Crystal; Symmetry; System; Theory; Remark; Electron work function [eV]
Fe2PtNi(1 0 0) slab; I-4m2; 5.5 Å film; vdW-DF2; -; 4.5
Ti4CoAl3(0 1 0) slab; Cm; 4.5 Å film; LDA; doubtful; 3.3
W2S3Te; -; Nb substituting for W (next to 5 S and 1 Te) in a sheet, 1 in 12; r²SCAN; doubtful; 5.8
Pt3Si(0 1 0) slab; C2/m; 3.9 Å film; HSE; -; 5.1
CaCuSn(10-10) slab; P-62m; 6.4 Å film; GGA-PBEsol; -; 3.0
Y2ZnIn; -; (110) film, about 8 Å thick, with Ga for the outermost In; HSE; -; 3.6
Ta5Se2; -; neutral Ta vacancy (next to 14 Ta) in a sheet, 28-atom cell; AM05; -; 3.8
Hf2TaAu(1 1 0) slab; P4/mmm; 7.1 Å film; r²SCAN; -; 4.2